compound; space group; system; theory; remark; ΔM_tot per vacancy [μ_B]
Li2 Se3 Sn1; Cc; neutral point defect V_Se; r2SCAN+rVV10; -; 0.00
Al2RuO6; P42/mnm; neutral O vacancy; r²SCAN; -; 1.99
Ag3 Cd2 F7; Cmc2_1; neutral point defect V_Ag; r2SCAN+rVV10; unsure; 0.00
Ag3 Pd2 Sr1; P6/mmm; neutral point defect V_Pd; r²SCAN; -; 0.00
Sr6YAl(BO3)6; R-3; neutral O vacancy; r²SCAN; -; 0.00
nickel oxalate; P2_1/c; neutral point defect V_O; r2SCAN+U; -; 0.00
O5 Sc2 Zn2; R3m; neutral point defect V_O; r²SCAN; -; 0.00
MgZnSe2; I-42d; neutral Se vacancy; HSE; -; 0.00
Bi1 Ca3 Mn4 O12; Pm; neutral point defect V_O; r²SCAN; -; 2
O4 Pb1 Zr1; P2/c; neutral point defect V_Zr; r²SCAN; -; 2
Mg5Te4S; I-4; neutral Mg vacancy; r2SCAN+rVV10; -; 2
Nd2CuSnO6; P21/m; neutral O vacancy; r²SCAN; 4f moments left out; 0.00
B2 Ir1 V2; Pnnm; neutral point defect Vac_V; r²SCAN; -; 0.00
Ag1 Cu2 Y2; Cmmm; neutral point defect V_Cu; r2SCAN+rVV10; -; 0.00
Cu1 Er1 O8 W2; P-1; neutral point defect V_O; HSE; 4f moments left out; 0.00
Ge1 Te4 Zn2; I-4; neutral point defect V_Ge; r2SCAN+rVV10; -; 0.00
B2 rhodium aluminide; -; neutral point defect V_Al; r²SCAN; -; 0.00
alpha-NaFeO2-type SrHfN2; -; neutral point defect V_N; r²SCAN; -; 0.00
ScGa; Cmcm; neutral Ga vacancy; r²SCAN; -; 1.39
Cu1 O3 Ta1; C2/m; neutral point defect V_O; r²SCAN; -; 0.00
dithallium tritelluride; Cc; neutral point defect V_Tl; r2SCAN+rVV10; -; 0.00
Bi2 In2 Se5; P3m1; neutral point defect V_Se; r2SCAN+rVV10; -; 0.00
RbEr2Cu3Se5; Cmcm; neutral Cu vacancy; r²SCAN; 4f moments left out; 0.00
Cu2CdSiTeS3; Cm; neutral Cu vacancy; r²SCAN; -; 0.00